Simulation summary

| Crystal | Symmetry | Functional | net magnetic moment μ [μB per atom] |
|---|---|---|---|
| orthorhombic CaCoAuGe2 | F222 | LDA | 0.22 |